## Ga₂AlPAs₂ in I4̄m2, +3% uniaxial strain parallel to [100]
AM05 results
calculated band gap: 1.09 eV

## ScSbS2F2 in Pmn21
optB88-vdW results
volume: 20.0 Å³/atom